Task: estimate the r2SCAN+rVV10 result for a gain peak (mostly the Ge-H stretch of GeH bonded to three Si) in the infrared difference spectrum (after less before, reacting groups only, field normal to the surface, 20 cm-1 line width) of the step AsH3(g) → AsH2* + H* (at the two atoms of one dimer (bare Si and bare Ge)) on clean Si(001)-2×1 (2.4 nm² cell) (remark: the product may have lower forms).
Answer: harmonic wavenumber 2081 1/cm